Computed values

biaxially strained (+1.5%) clean Si(001)-(2×1), reaction SiHCl3(g) → SiHCl2* + Cl* (dissociative adsorption; the two halves go to the two atoms of one dimer) at whichever two nearby dimer atoms give the lowest path (bare Si and bare Si), surface cell area 2.44 nm²
functional: transition-state theory on RPBE//r²SCAN+rVV10
remark: r2SCAN+rVV10 missed its lab check on barriers; a barrierless path may exist
log10 of the number of barrier crossings per second per free site from the gas at 1 Torr, 400 °C: -2.3
log10 of the number of barrier crossings per second per free site from the gas at 1 Torr, 600 °C: -1.4
log10 of the number of barrier crossings per second per free site from the gas at 1 Torr, 800 °C: -0.9
log10 of the number of barrier crossings per second per free site from the gas at 1 Torr, 1000 °C: -0.5

α-cristobalite SiO<sub>2</sub>(101) with 4.9 Q3 silanols (single Si-OH) per nm², reaction O-SiMe3* + H → O-SiMe2(CH2)* + H2 (hydrogen abstraction by a radical; following O-H* + SiMe3(NMe2) → O-SiMe3* + HNMe2; the grafted Si is bonded to one O of the surface), surface cell area 1.63 nm²
functional: transition-state theory on r²SCAN+rVV10
remark: not checked against measurements
log10 of the number of barrier crossings per second per free site from the gas at 1 Torr, 100 °C: 3.7
log10 of the number of barrier crossings per second per free site from the gas at 1 Torr, 200 °C: 4.1
log10 of the number of barrier crossings per second per free site from the gas at 1 Torr, 300 °C: 4.3
log10 of the number of barrier crossings per second per free site from the gas at 1 Torr, 400 °C: 4.5

H-terminated Si(110) except at the reaction site, reaction SiHCl3(g) → SiHCl2* + Cl* (dissociative adsorption) at two bonded surface atoms (bare Ge and bare Ge), surface cell area 1.25 nm²
functional: transition-state theory on rev-vdW-DF2//r²SCAN+rVV10
remark: r2SCAN+rVV10 missed its lab check on barriers
log10 of the number of barrier crossings per second per free site from the gas at 1 Torr, 400 °C: -0.6
log10 of the number of barrier crossings per second per free site from the gas at 1 Torr, 600 °C: -0.2
log10 of the number of barrier crossings per second per free site from the gas at 1 Torr, 800 °C: 0.1
log10 of the number of barrier crossings per second per free site from the gas at 1 Torr, 1000 °C: 0.3
log10 of the rate coefficient in s⁻¹ for crossing the barrier out of the adsorbed state at 400 °C: 8.2
log10 of the rate coefficient in s⁻¹ for crossing the barrier out of the adsorbed state at 600 °C: 9.0